CaYO2Cl(0 1 0) surface (C2/m, monoclinic), 5.9 Å thick layer
functional: DFT (LDA)
electron affinity: 2.07 eV

Ga3AlN4 (R3m), (11-20) surface, 4.7 Å film
functional: r2SCAN+D4
electron affinity: 3.93 eV

BaMgBiF (P4/nmm), (100) surface, 13.9 Å film
functional: DFT (LDA)
electron affinity: 2.69 eV

KCdAs(1 0 0) surface (P4/nmm, tetragonal), 4.5 Å thick layer
functional: TASK
electron affinity: 0.37 eV

Cd3Hg2S3Se2(1 0 0) surface (C2, monoclinic), 9.4 Å thick layer
functional: DFT-PBEsol
electron affinity: 4.66 eV

LaBiO2Se (P21/m), (010) surface, 4.1 Å film
functional: hybrid DFT (HSE06)
electron affinity: 1.82 eV

MgCd3STe3 (P3m1), (11-20) surface, 8.9 Å film
functional: DFT (r2SCAN)
electron affinity: 3.49 eV

WMo4S4Se6, sheet
functional: DFT (r2SCAN)
remark: doubtful
electron affinity: 4.24 eV

Ba2Fe2OSe2F2 (I4/mmm), (100) surface, 4.1 Å film
functional: DFT-PBEsol
electron affinity: 4.09 eV

CoAs2O6(10-11) surface (P-31m, trigonal), 6.1 Å thick layer
functional: r2SCAN+rVV10
remark: not the ground state
electron affinity: 5.12 eV

beta-As2Te3 (R-3m), sheet, 3 layers
functional: HSE06+D3
electron affinity: 4.25 eV

Sr2Au2PAs(11-20) surface (P-6m2, hexagonal), 4.4 Å thick layer
functional: TASK
electron affinity: 1.97 eV